PdPt4Ti5 in P4/mmm, neutral V_{Ti} center (site 2 of 3), 40 atoms per supercell by DFT (r2SCAN) -> electronic DOS in a window of about ±0.4 eV centered on the Fermi energy 0.987 states/eV per atom
ScNi2Pt3 in Cmmm by DFT (r2SCAN) -> electronic DOS in a window of about ±0.4 eV centered on the Fermi energy 0.901 states/eV per atom
CSZr2 MAX phase, neutral V_{C} center, 32 atoms per supercell by DFT (r2SCAN) (remark: doubtful: the average over energy may be far from the value at the Fermi level itself, and can even change the other way) -> electronic DOS in a window of about ±0.4 eV centered on the Fermi energy 0.344 states/eV per atom
AgCuGa in P-6m2 by DFT (r2SCAN) -> electronic DOS in a window of about ±0.4 eV centered on the Fermi energy 0.281 states/eV per atom